First-principles data

CuSiPS (space group R3m); r2SCAN meta-GGA; ρ 3.628 g/cm³; mean nearest-neighbor separation 2.160 Å; a-axis length 3.674 Å; c 18.16 Å; average P-site bond length (4 nearest neighbors) 2.293 Å
Bi₂InTe₂Se₂Cl (space group Cm, monoclinic); r2SCAN meta-GGA (remark: doubtful: it relaxed to a cell whose proportions differ from the given one's by over 8%); direction-averaged optical dielectric constant 11.22; zero-frequency electronic refractive index (directional average) 3.350
In₃Ir₂Ag (space group P4/mmm, tetragonal); MS-PBEl; ΔEf 0.01 eV/atom
ordered Mg₀.₅Cd₀.₅Pt (space group I4/mmm, tetragonal); HSE06 hybrid DFT (remark: without LO-TO splitting); highest optical phonon frequency at Γ 271 cm^-1
RbYRuH₆ (space group F4̄3m, cubic), on the lattice of KYRuH6; PBE0; theoretical minimum direct band gap 4.431 eV
CdZn₆S₇ (space group R3m, rhombohedral), +5.4% shear strain between [11-20] and [0001]; PBE0; theoretical minimum direct band gap 3.388 eV; strain energy per atom 5.029 meV/atom; shear stress component 1.445 GPa
Ge2RuNbO6 (space group R3); rVV10; net magnetization 0.10 μ_B/atom
C₅H₃ClN₂O₂ (space group P1, triclinic), at 2 GPa; HSE06+D3(BJ); minimum optical phonon frequency ω_min at the Γ point (imaginary modes negative) 69.93 cm^-1
Ta₂AgCu₅ (space group P4/mmm, tetragonal); DFT (PBEsol); bulk modulus K 191 GPa
Ga₄C₃ (space group R3̄m, rhombohedral); MACE-MPA-0 (machine-learned potential); minimum optical phonon frequency ω_min at the Γ point (imaginary modes negative) 87.88 cm^-1
ordered Ba₀.₅Sr₀.₅SO₃ (space group R3̄, rhombohedral); HISS; elastic modulus C13 44.37 GPa; elastic modulus C33 48.15 GPa; elastic modulus C44 19.21 GPa; VRH Poisson's ratio 0.360; vL (polycrystal) 4.312 km s⁻¹; speed of sound (shear waves, polycrystal) 2.018 km s⁻¹
Sc₄InSiC₂ (space group P6̄m2, hexagonal), on the lattice of Sc4InGeC2; r2SCAN-L; density of states within about 0.2 eV of the Fermi energy 0.394 states/eV per atom
ordered SrBr₀.₇₅Cl₁.₂₅ (space group Pm, monoclinic), +1.8% shear strain between [100] and [010]; DFT-LDA; theoretical electronic band gap 4.54 eV
Be2Zn2Se3Te (space group R3m); DFT (PBEsol); ΔEf -0.57 eV/atom
TaWMo2As4 (space group Pmm2); r2SCAN meta-GGA; ΔEf -0.26 eV/atom
CsMgAgSe₂ (space group Cmme, orthorhombic); optPBE-vdW; bulk modulus K 20 GPa